First-principles data

1. clean TiN(100), surface Ti atom (bonded to 5 N, and to O of the adsorbate; 0.1 Å below the adsorbate-free surface's top heavy atom; one of 4 alike) beside intact adsorbed W(CO)6, surface coverage 0.86 nm⁻²: r2SCAN ΔSCF on r2SCAN+rVV10 geometries (remark: its lab check passed, but had no case like this) XPS chemical shift of Ti 2p3/2 from the substrate component 0.22 eV, initial-state part of BE(Ti 2p3/2) − BE(substrate Ti 2p3/2) 0.31 eV, screening component of the substrate-referenced titanium 2p3/2 binding-energy shift -0.09 eV
2. clean C54-TiSi2(001), surface Ti atom (bonded to 8 Si, and to Co of the adsorbate; level with the adsorbate-free surface's top heavy atom) beside reacted CoCp(CO)2 (split into C5H5Co (on Si and Ti), CO (on Ti) and CO (on Si and Ti)), surface coverage 0.64 nm⁻²: RPBE ΔSCF on r2SCAN+rVV10 geometries (remark: its lab check passed, but had no case like this; the thin slab distorts; the surface is metastable, as it has a lower form; other products may be lower) XPS chemical shift of Ti 2p3/2 from the substrate component 0.59 eV